orthorhombic MnCoB₂ (Pmn2₁), (100)-oriented surface, 9.1 Å film
functional: PBE
net magnetic moment: 0.52 μB per atom

iron (Fe), (0001) film, about 10 Å thick, with Ru for the outermost Fe
functional: LDA
net magnetic moment: 0.10 μB per atom

cubic nickel (Ni) (Fm3̄m), (001)-oriented surface, 3.5 Å film
functional: PBEsol
net magnetic moment: 0.70 μB per atom

trigonal CoNiCu (P3m1)
functional: PBE
net magnetic moment: 0.73 μB per atom

orthorhombic KFeCl₃ (Pnma), (001)-oriented surface, 14.2 Å film
functional: LDA
net magnetic moment: 0.80 μB per atom

MnVO4 (Cmmm), (100) surface, 6.3 Å film
functional: PBEsol
net magnetic moment: 0.58 μB per atom

Li2CuMo2O8 (P-1)
functional: PBE+U
net magnetic moment: 0.08 μB per atom

monoclinic Fe₂Co₅ (C2/m), (100)-oriented surface, 11.8 Å film
functional: LDA
net magnetic moment: 1.94 μB per atom

CsCl-type iron monoaluminide, (110)-oriented surface, 10.1 Å film
functional: LDA
net magnetic moment: 0.55 μB per atom

monoclinic Mg₂CdZn₂CuO₆ (Cm)
functional: PBE+D3
net magnetic moment: 0.08 μB per atom

tetragonal CoNi₂Fe (P4/mmm)
functional: PBEsol
net magnetic moment: 1.41 μB per atom

CaCo₂As₂, (101) film, about 11 Å thick (on the ordered crystal's own axes), with Sb for the outermost As
functional: r²SCAN
net magnetic moment: 0.27 μB per atom